BAs (F-43m) with Zn on 3.12% of the B sites (1.1×10²¹ cm⁻³), periodic array of neutral dopants, at the undoped r2SCAN lattice, no spin-orbit coupling by TASK on r²SCAN geometries (remark: not checked against measurements) => number of free holes per dopant 1
InSb (F-43m) at a substitutional C doping level of 2.3×10²⁰ cm⁻³ (Sb-site dopant fraction x = 1.56%), non-SOC calculation, ordered array of charge-neutral dopants, undoped r2SCAN+rVV10 cell parameters by r2SCAN (remark: not checked against measurements) => number of free holes per dopant 1
GaP (F-43m) with Be on 1.56% of the Ga sites (3.9×10²⁰ cm⁻³), periodic array of neutral dopants, at the undoped r2SCAN lattice, no spin-orbit coupling by TASK on r²SCAN geometries (remark: not checked against measurements) => number of free holes per dopant 1
InSb (F-43m) at a substitutional Si doping level of 4.5×10²⁰ cm⁻³ (Sb-site dopant fraction x = 3.12%), non-SOC calculation, ordered array of charge-neutral dopants, undoped r2SCAN+rVV10 cell parameters by LAK on r²SCAN geometries (remark: not checked against measurements) => number of free holes per dopant 1
Mo-site-doped 2H-MoTe2 (P63/mmc) with an atomic ratio Ta/(Mo + Ta) of 4.17% (5.4×10²⁰ cm⁻³), layered bulk crystal, periodic neutral dopants, pristine r2SCAN+rVV10 cell, no SOC by r²SCAN on r²SCAN+rVV10 geometries (remark: not checked against measurements) => number of free holes per dopant 1
ZnSe (F-43m) at a substitutional Li doping level of 6.9×10²⁰ cm⁻³ (Zn-site dopant fraction x = 3.12%), non-SOC calculation, ordered array of neutral impurities, host at its undoped r2SCAN lattice constants by LAK on r²SCAN geometries (remark: not checked against measurements) => number of free holes per dopant 1
AlAs:Cd (F-43m, [Cd] = 1.4×10²¹ cm⁻³, 6.25% of the Al sublattice), non-SOC calculation, ordered array of neutral impurities, host at its undoped r2SCAN lattice constants by r2SCAN (remark: not checked against measurements) => number of free holes per dopant 1
AlP:Cd (F-43m, [Cd] = 1.5×10²¹ cm⁻³, 6.25% of the Al sublattice), non-SOC calculation, ordered array of neutral impurities, host at its undoped r2SCAN lattice constants by LAK on r²SCAN geometries (remark: not checked against measurements) => number of free holes per dopant 1
GaSb (F-43m) with Cd on 1.56% of the Ga sites (2.7×10²⁰ cm⁻³), periodic array of neutral dopants, at the undoped r2SCAN+rVV10 lattice, no spin-orbit coupling by TASK on r²SCAN geometries (remark: not checked against measurements) => number of free holes per dopant 1
InSb (F-43m) at a substitutional Be doping level of 9.0×10²⁰ cm⁻³ (In-site dopant fraction x = 6.25%), non-SOC calculation, ordered array of charge-neutral dopants, undoped r2SCAN+rVV10 cell parameters by LAK on r²SCAN geometries (remark: not checked against measurements) => number of free holes per dopant 1
GaAs (F-43m) at a substitutional Hg doping level of 3.4×10²⁰ cm⁻³ (Ga-site dopant fraction x = 1.56%), non-SOC calculation, ordered array of neutral impurities, host at its undoped r2SCAN lattice constants by LAK on r²SCAN geometries (remark: not checked against measurements) => number of free holes per dopant 1
Tl-doped Si3Ge (P-4m2, 6.25% of Ge sites substituted, 7.5×10²⁰ cm⁻³), ordered alloy, neutral dopants in a periodic supercell, undoped r2SCAN lattice parameters, without SOC by TASK on r²SCAN geometries (remark: not checked against measurements) => number of free holes per dopant 1